DFT results

* TiIn [P4/mmm]: r²SCAN density of states within about 0.2 eV of the Fermi level 0.699 states/eV per atom, mean Fermi velocity 4.125 10⁵ m/s, Drude plasma energy (mean over directions) 4.272 eV, Drude plasma energy (in the basal plane) 4.604 eV, Drude plasma energy (along c) 3.513 eV, resistivity times mean free path, ρλ (mean over directions) 12.20 10⁻¹⁶ Ω m²